Calculated properties

[HSE06-D3(BJ)//r2SCAN+rVV10] SiO₂ (amorphous, dried, strained exposed Si, 1.4 free OH/nm²), reaction PH2(tBu) → C4H10P* + H* (by P-H scission, with the H going to the surface's O, opening one of the surface's Si-O bonds; PH2(tBu) = (tert-butyl)phosphine), supercell area of 1.45 nm² (remark: not checked against measurements; one patch of a glass that a learned potential made; the slab has a lower form): reaction energy from the separated reactants to the adsorbed products = -1.55 eV
[r2SCAN+rVV10] clean Mo(110), reaction MoO2Cl2 → MoOCl2* + O* at a full inhibitor layer of methanesulfonic acid (bound by MeSO3H → CH3SO3* + ½ H2; 5.9 per nm²), supercell area of 1.54 nm² (remark: not checked against measurements; includes a rearrangement of the surface; the inhibitors move aside, over an unknown barrier): reaction energy from the separated reactants to the adsorbed products = -1.07 eV
[RPBE//rev-vdW-DF2] SiCl₂I* → SiClI* + Cl* on the Si-terminated tetragonal MoSi₂(112) surface (remark: not checked against measurements): reaction energy at infinite separation of the adsorbed species = -0.22 eV
[rev-vdW-DF2//r2SCAN+rVV10] clean Ru(0001), reaction HfCl4 → HfCl4* (between the inhibitors) at a full inhibitor layer of butanal (bound by butanal → C4H7O* + ½ H2; 3.8 per nm²), supercell area of 1.57 nm² (remark: not checked against measurements; the inhibitors move aside, over an unknown barrier): reaction energy from the separated reactants to the adsorbed products = -2.23 eV
[rev-vdW-DF2] the reaction Hf(CH3)2* → Hf(CH2)(CH3)* + H* on Hf/N-terminated HfN(100) (remark: this method puts whole depositions too far uphill; the program warned about an electronic state): reaction energy at infinite separation of the adsorbed species = 0.13 eV
[rev-vdW-DF2] elementary step CH₃CH₂CH₂CH* → CH₃CH₂CH₂C* + H* on the Ru/Si-terminated (110) surface of RuSi in the CsCl structure type (remark: not checked against measurements): reaction energy at infinite separation of the adsorbed species = -0.12 eV
[rev-vdW-DF2] reaction SiH3OC(CH3)(CHC(CH3)(O))* → SiH2OC(CH3)(CHC(CH3)(O))* + H* on Sc/Si-terminated ScSi(010) (axes c < a < b) (remark: not checked against measurements; the program warned about an electronic state; a lower, chelated state may have been missed): reaction energy at infinite separation of the adsorbed species = -0.17 eV
[RPBE//rev-vdW-DF2] the reaction Sc(CH3NCH2)* → Sc* + CH3NCH2* on Al/Sc-terminated Al3Sc(111) (remark: this method puts whole depositions too far uphill): reaction energy at infinite separation of the adsorbed species = 0.53 eV
[r2SCAN+rVV10] a-HfO₂ (6.7 OH/nm²), reaction O-H* + Ru(EtCp)2 → O-Ru(EtCp)* + EtCpH (Ru(EtCp)2 = bis(ethylcyclopentadienyl)ruthenium) at a full inhibitor layer of ethanol (bound by EtOH + OH* → C2H5O* + H2O; 5.9 per nm²), less one molecule per cell,, supercell area of 1.19 nm² (remark: not checked against measurements; one patch of a glass that a learned potential made): reaction energy from the separated reactants to the adsorbed products = 1.77 eV, reaction energy from the separated reactants to the separated products = 2.59 eV
[r2SCAN+rVV10] clean W(110), reaction Hf(NMe2)4 → C8H23HfN4* + H* (by C-H scission; Hf(NMe2)4 = tetrakis(dimethylamido)hafnium) at a full inhibitor layer of pyrrole (bound by pyrrole → C4H4N* + ½ H2; 4.7 per nm²), supercell area of 1.48 nm² (remark: not checked against measurements; a product has no bond to the surface, and might desorb): reaction energy from the separated reactants to the adsorbed products = -0.05 eV
[optB88-vdW//rev-vdW-DF2] reaction Ir(C2H4)2(Cp)* + O* → Ir(C2H4)2* + cyclo[CH(O)CHCHCHCH]* on Ir(111) (remark: this method puts whole depositions too far uphill): reaction energy at infinite separation of the adsorbed species = -2.18 eV
[optB88-vdW//r2SCAN+rVV10] non-crystalline Si₃N₄ with 4.3 surface NH₂ and 4.3 surface NH per square nanometer, reaction N-H* + Hf(OiPr)4 → N-Hf(OiPr)3* + iPrOH (Hf(OiPr)4 = tetraisopropoxohafnium), supercell area of 2.33 nm² (remark: not checked against measurements; its edge-sharing tetrahedra may be unusually reactive; one patch of a glass that a learned potential made; the slab has a lower form): reaction energy from the separated reactants to the adsorbed products = -1.36 eV, reaction energy from the separated reactants to the separated products = -0.68 eV, by-product desorption energy = 0.68 eV
[HSE06-D3(BJ)//r2SCAN+rVV10] otherwise H-terminated Si(001)-(2×1), reaction PH2* + H* → PH* + H2(g) (elimination from an adsorbed fragment; the group's H leaves with the other site's H, and its P atom bonds to that site) at neighbouring atoms of two dimers in one row (Ge-PH2 and Ge-H), surface supercell of 2.36 nm² (remark: not checked against measurements): reaction energy to the separated products = 1.47 eV, reaction energy with products still adsorbed = 1.39 eV, product desorption energy = 0.08 eV
[r2SCAN+rVV10//rev-vdW-DF2] the reaction Al(CH3)3* → Al(CH3)2* + CH3* on Cu(111) (remark: this method puts whole depositions too far uphill): reaction energy at infinite separation of the adsorbed species = -0.01 eV
[RPBE//rev-vdW-DF2] reaction CHNH* → CNH* + H* on Si-terminated ZrSi2(021) (axes c < a < b) (remark: not checked against measurements): reaction energy at infinite separation of the adsorbed species = 0.52 eV